| Crystal | Symmetry | System | Theory | Remark | Result |
|---|---|---|---|---|---|
| MgZrRhIn | F-43m | - | DFT (PBEsol) | - | elastic modulus C44 50.45 GPa; free-carrier plasma energy averaged over all directions 3.164 eV; (ρλ)_avg over directions 16.89 10⁻¹⁶ Ω m²; polycrystalline Poisson's ratio ν (Hill average) 0.382; vL (polycrystal) 4.554 km/s; aggregate shear-wave velocity VS 1.988 km/s |
| lithium zinc arsenide | P63mc, No. 186 | - | PET-OMAD-S (machine-learned potential) | - | elastic modulus C44 35.21 GPa; polycrystalline Poisson's ratio ν (Hill average) 0.265; vL (polycrystal) 4.589 km/s; aggregate shear-wave velocity VS 2.596 km/s; Debye temperature (elastic) 339.1 K |
| Pb3Zn2Se5 | R3m | - | optB88-vdW | - | effective mass of electrons 0.18 m₀ |
| Y2InAlS6 | R3, No. 146 | - | TM | - | effective mass of electrons 0.82 m₀ |
| Li3LaBi2 | P-3m1, No. 164 | - | optB88-vdW | without LO-TO splitting | highest optical phonon frequency at Γ 371 1/cm |
| ordered Ta0.625Nb0.375 | P4/mmm, No. 123 | - | DFT (PBEsol) | - | DOS within ~0.2 eV of EF 1.353 states/eV per atom |
| Hg4S2SeTe | R3m, No. 160 | - | SCAN | doubtful: it includes the strain energy of another functional's geometry | formation energy -0.1 eV per atom |
| Ca2AgAs | Fm-3m | - | r2SCAN+D3(BJ) | - | V/N 23 Å³/atom |
| TiMoGe2Si2 | Amm2, No. 38 | - | r2SCAN meta-GGA | - | lattice constant a 4.618 Å; length of lattice vector b 4.646 Å; c 8.131 Å; calculated density 6.572 g/cm3; ⟨dNN⟩ 2.663 Å; minimum distance from Si to its nearest neighbors 2.655 Å |
| CoNiW2As4 | P-3m1, No. 164 | on the lattice of CoNiW2P4 | r2SCAN meta-GGA | - | softest optical mode frequency at q = 0 (negative if unstable) 108.8 1/cm |
| Ag2GeSe2Te | Cmc21, No. 36 | - | HISS+SOC | - | calculated smallest direct gap 1.141 eV |
| Ba3Sr4O7 | Immm | -1.2% uniaxial strain along [001] | DFT (PBEsol) | - | static εr 61 |